{"formula": "Cu3Au-type PtCu3", "case": "under uniaxial strain of +1% in the [110] direction", "xc": "PBEsol", "lowest optical phonon at the zone centre (negative if imaginary) [cm⁻¹]": 139.7}
{"formula": "trigonal Zr3S2Se4", "sg": "P-3m1, trigonal", "xc": "r2SCAN+rVV10", "lowest optical phonon at the zone centre (negative if imaginary) [cm⁻¹]": 21.35}
{"formula": "monoclinic AsS2", "sg": "C2/m, monoclinic", "xc": "PET-OMat-S+D3(BJ) (machine-learned potential)", "lowest optical phonon at the zone centre (negative if imaginary) [cm⁻¹]": -103.7}
{"formula": "MgCr2SnO6", "sg": "R3", "xc": "r²SCAN", "lowest optical phonon at the zone centre (negative if imaginary) [cm⁻¹]": 202.2}
{"formula": "Mo2RhCo", "sg": "Pmmm", "case": "+3.6% uniaxial strain along [001]", "xc": "PET-MAD-S 1.6 (machine-learned potential)", "lowest optical phonon at the zone centre (negative if imaginary) [cm⁻¹]": 120.1}
{"formula": "tetragonal Ta5Ni2", "sg": "I4/mmm, tetragonal", "xc": "HSE06", "lowest optical phonon at the zone centre (negative if imaginary) [cm⁻¹]": 58.84}
{"formula": "tetragonal CdSc2ZrO", "sg": "P4/mmm, tetragonal", "xc": "PBEsol", "lowest optical phonon at the zone centre (negative if imaginary) [cm⁻¹]": 129.7, "resistivity from phonons at 300 K (in the basal plane) [μΩ cm]": 26.00, "resistivity from phonons at 300 K (along c) [μΩ cm]": 21.04, "electron-phonon coupling constant λ": 0.265, "electrons' mean free path at 300 K [nm]": 7.177}
{"formula": "rhombohedral Mo2Si3C5", "sg": "R3m, rhombohedral", "case": "biaxially strained by +2% in the (0001) plane", "xc": "r²SCAN", "lowest optical phonon at the zone centre (negative if imaginary) [cm⁻¹]": 82.54}